tetragonal F₆FeRb₂V (I4/mmm, no. 139) by r²SCAN → largest site-resolved magnetic moment 3.38 Bohr magnetons, saturation magnetic polarisation J_s 0.08 T, FM stabilisation energy against the most favourable competing order -19 meV per magnetic atom
CaGdCoO4 (I4mm) by r²SCAN → largest site-resolved magnetic moment 6.84 Bohr magnetons, saturation magnetic polarisation J_s 0.00 T, FM stabilisation energy against the most favourable competing order -1 meV per magnetic atom
trigonal Co₂NbO₆ (P-31m, no. 162) by r²SCAN → largest site-resolved magnetic moment 0.32 Bohr magnetons, saturation magnetic polarisation J_s 0.14 T, unsigned degree of spin polarisation at E_F 100 %, FM stabilisation energy against the most favourable competing order 25 meV per magnetic atom
tetragonal Bi₃Ca₂La₄ (I4/mmm, no. 139) by r²SCAN → largest site-resolved magnetic moment 0.30 Bohr magnetons, saturation magnetic polarisation J_s 0.00 T, unsigned degree of spin polarisation at E_F 0.0 %